1. La$_2$ZnIn$_3$ [Fmmm, orthorhombic]: r²SCAN small-sphere absorption in water over the 400–700 nm range 18 μm²/μm³, small-sphere absorption in water over the 700–1350 nm range 5.0 μm²/μm³
2. TaIrPd2 [Amm2]: r²SCAN small-sphere absorption in water over the 400–700 nm range 7.3 μm²/μm³, small-sphere absorption in water over the 700–1350 nm range 2.7 μm²/μm³
3. CaPt5Sb [R-3]: r²SCAN small-sphere absorption in water over the 400–700 nm range 14 μm²/μm³, small-sphere absorption in water over the 700–1350 nm range 4.1 μm²/μm³
4. Ba3BiSb2O9 [P-3m1]: r²SCAN small-sphere absorption in water over the 400–700 nm range 11 μm²/μm³, small-sphere absorption in water over the 700–1350 nm range 6.0 μm²/μm³
5. EuCu$_2$Ge$_2$ [I4/mmm, tetragonal]: r²SCAN small-sphere absorption in water over the 400–700 nm range 19 μm²/μm³, small-sphere absorption in water over the 700–1350 nm range 9.4 μm²/μm³
6. VFePd$_4$ [Pmmm, orthorhombic]: r²SCAN small-sphere absorption in water over the 400–700 nm range 9.9 μm²/μm³, small-sphere absorption in water over the 700–1350 nm range 3.4 μm²/μm³
7. LaTiAs [P4/nmm, tetragonal]: r²SCAN small-sphere absorption in water over the 400–700 nm range 18 μm²/μm³, small-sphere absorption in water over the 700–1350 nm range 6.3 μm²/μm³
8. Sr$_2$Pd$_3$AgGe$_4$ [P-4m2, tetragonal]: r²SCAN small-sphere absorption in water over the 400–700 nm range 39 μm²/μm³, small-sphere absorption in water over the 700–1350 nm range 4.3 μm²/μm³